First-principles data

We ran r2SCAN meta-GGA on amorphous Si56W44 (remark: a learned potential made the glass; not converged) and found that its thermopower at 300 K is -0.3 μV/K.
When amorphous Ge0.44S0.36Sb0.2 is calculated with r2SCAN+rVV10 (remark: a learned potential made the glass; this method failed its lab check; its conductivities tend to be low), the Allen-Feldman thermal conductivity at 300 K is 0.210 W/(m K) and the thermal diffusivity at 300 K is 0.139 mm²/s.